Q: What does PW91 give for TiTaAl4 (space group Amm2) (remark: doubtful: it includes the strain energy of another functional's geometry)?
A: The formation energy is -0.34 eV/atom.

As measured, CuInTe2 (I-42d) has a formation enthalpy of -107.1 kJ/mol.
Task: estimate the GGA-PBEsol result for CuInTe2 (space group R-3m).
Answer: formation energy -0.12 eV/atom

Q: What does PBE+U give for BaSr2V6O15 (space group C2)?
A: The formation energy is -2.75 eV/atom.

Task: estimate the r²SCAN result for PdCo2MnNi4 (space group P-4m2) (remark: doubtful: it includes the strain energy of another functional's geometry).
Answer: formation energy -0.02 eV/atom